Simulation summary

hybrid DFT (HSE06) run on diamond cubic silicon, (As_Si–v_Si) defect complex, charge 0, spin 1/2, about Cs symmetry, nucleus: Si with 4 Si at 2.36 Å, 5.91 Å from the atom with the most spin (remark: the isotropic part lacks core polarization) finished: smallest-magnitude principal value of the ²⁹Si hyperfine tensor = -9.48 MHz, ²⁹Si A-tensor principal component of second-largest magnitude = -9.88 MHz, largest-magnitude principal value of the ²⁹Si hyperfine tensor = -15.5 MHz
hybrid DFT (HSE06) run on 4H-silicon carbide (space group P6₃mc), point defect Ni_Si, 4H polytype, charge -2, spin 1, on the hexagonal site of Si, about C3v symmetry, nucleus: Si with 4 C at 1.81 to 1.91 Å, 3.05 Å from the atom with the most spin, mean of 3 alike (remark: the isotropic part lacks core polarization) finished: smallest-magnitude principal value of the ²⁹Si hyperfine tensor = -6.82 MHz, ²⁹Si A-tensor principal component of second-largest magnitude = -7.08 MHz, largest-magnitude principal value of the ²⁹Si hyperfine tensor = -9.32 MHz